Hf (P63/mmc), Pd migration by the vacancy mechanism, on Hf's site, paired with a vacancy of Hf by r²SCAN (remark: this method missed its lab check on differences between solutes) => activation energy of diffusion with equilibrium vacancies 3.20 eV, activation energy of diffusion at a fixed vacancy concentration 0.68 eV
Ti (P63/mmc), Li migration by the vacancy mechanism, on Ti's site, paired with a vacancy of Ti by RPBE on r2SCAN geometries (remark: the same calculation in r2SCAN missed its lab check on differences between solutes; a structure wasn't relaxed in its final electronic state) => activation energy of diffusion with equilibrium vacancies 2.54 eV, activation energy of diffusion at a fixed vacancy concentration 0.46 eV
NbC (Fm-3m), Cd migration by the vacancy mechanism, on Nb's site, paired with a vacancy of Nb, rich limits set by the pure elements or spontaneous vacancies, ignoring other compounds by r²SCAN (remark: this method missed its lab check; an upper bound; diffusion in real samples may be far faster) => activation energy of diffusion with equilibrium vacancies (Nb-rich) 6.75 eV, activation energy of diffusion with equilibrium vacancies (C-rich) 6.69 eV
vanadium nitride (P$\bar{6}$m2, #187), vacancy-mediated migration of Ga, on V's site, paired with a vacancy of V, rich limits set by the pure elements or spontaneous vacancies, ignoring other compounds by optB86b-vdW on r2SCAN geometries (remark: the same calculation in r2SCAN missed its lab check; a structure wasn't relaxed in its final electronic state; diffusion in real samples may be far faster) => activation energy of diffusion with equilibrium vacancies (V-rich) 6.79 eV, activation energy of diffusion with equilibrium vacancies (N-rich) 4.06 eV
molybdenum mononitride (Pnma, #62), vacancy-mediated migration of Pd, on Mo's site, paired with a vacancy of Mo, axes b < c < a, rich limits set by the pure elements or spontaneous vacancies, ignoring other compounds by optB86b-vdW on r2SCAN geometries (remark: the same calculation in r2SCAN missed its lab check; the perfect host can distort, which makes this less sure; a structure wasn't relaxed in its final electronic state; diffusion in real samples may be far faster) => activation energy of diffusion with equilibrium vacancies (Mo-rich) 3.62 eV, activation energy of diffusion with equilibrium vacancies (N-rich) 2.54 eV